Calculated properties

In2O3 with an amorphous structure, In atom (bonded to 5 O; to 6 O without the defect; 2.38 Å from the defect) at an O vacancy (charge 0; the missing O was bonded to 4 In; nearest metals In at 1.9 Å, In at 2.0 Å, In at 2.4 Å, In at 2.5 Å and In at 3.6 Å) by HSE06 on r2SCAN geometries (remark: such values missed their lab check, which had only other elements; a learned potential made the glass; it may ionize in a larger cell) -> ¹¹⁵In quadrupole coupling C_Q (eQV_zz/h) 144 MHz
Zn-W co-doped wurtzite GaN with 6.25% Zn and 2.08% W on the cation sites, cell relaxed to zero stress, single Ga44Zn3WN48 SQS, lowest-energy polarization inversion path found with no imposed uniformity, 48 f.u. by PBEsol (remark: not checked against measurements) -> polarization switching barrier 103.3 meV per formula unit
zinc blende aluminum phosphide (F-43m, No. 216), Zn interstitial, +2 charge state, 1 × 10²⁰ defects per cm³, at 300 K within the relaxation time approximation, excluding scattering by free carriers by PBEsol (partly with r2SCAN force constants) + T-matrix and Boltzmann transport (remark: the same calculation in r2SCAN missed its lab check on dopants that give free carriers; the defect's scattering is probably a little low) -> phonon frequency at 50% cumulative lattice thermal conductivity 1.8 THz, phonon mean free path Λ corresponding to a normalized cumulative thermal conductivity of 50% 320 nm
reaction Ru(cyclo[CH2CHCHCHCHCH])* → Ru* + cyclo[CH2CHCHCHCHCH]* on Ru(0001) precovered with 3.9 CO per nm², in-plane cell area 1.02 nm² by harmonic transition-state theory on r2SCAN+rVV10//rev-vdW-DF2 (remark: the same calculation in rev-vdW-DF2 missed its lab check on clean surfaces' barriers; DFT didn't follow the whole path) -> log₁₀ of the forward rate constant kf (s⁻¹) at 200 °C 3.6, log₁₀ of the forward rate constant kf (s⁻¹) at 300 °C 5.0, log₁₀ of the forward rate constant kf (s⁻¹) at 400 °C 6.0, log₁₀(k_−1/s⁻¹), reverse step, per site with θ = 1 for each reacting adsorbate, T = 300 °C 1.2